[HSE06 ΔSCF on r²SCAN+rVV10 geometries] hydroxylated m-HfO2(-111) slab with 2.3 singly coordinated and 2.3 bridge-bonded OH groups per nm² of surface, surface Hf atom (bonded to 6 O, and to F of the adsorbate; 1.8 Å below the adsorbate-free surface's top heavy atom) beside intact adsorbed CH3F, θ = 0.76 nm⁻² (remark: its lab check passed, but had no case like this; its calibration, in a metal, may not carry over; less sure for a transition metal in a compound): Hf 4f7/2 BE (vs. E_vac of the adsorbate-free surface, one-point calibration to experiment) = 21.59 eV